Simulation summary

The initial uptake of Hf(NO3)4 with no inhibitor on amorphous WO3 with 4.1 OH per nm² (a model of tungsten's native oxide) versus amorphous SiO2 with 4.1 OH per nm² (precursor at 10 Pa) was studied in transition-state theory on r²SCAN+rVV10 (no better than guessing on published processes) (remark: this method missed its lab check on sticking probabilities; first steps on ideal surfaces, not a film's selectivity; one patch of a glass that a learned potential made; the limits are for a further step that takes 1 s or no time; the slab has a lower form; this approach missed its lab check on selectivity; uptake on oxidised W may be too high), where its lower limit of log10 of the uptake rate on oxidised W over that on SiO$_2$ at 150 °C equals 0.0 and its upper estimate of the log10 relative uptake rate, surface-oxidized W versus SiO$_2$, at 150 °C equals 1.8.